At the LAK on r2SCAN geometries level, a Ga atom (bonded to 5 O at 1.84 to 2.05 Å) in a-InGaZnO4 (low density, 5.53 g/cc) (pristine, quenched model 7) (remark: such values missed their lab check; a learned potential made the glass) shows a nuclear quadrupole coupling constant C_Q of ⁷¹Ga of -12.1 MHz.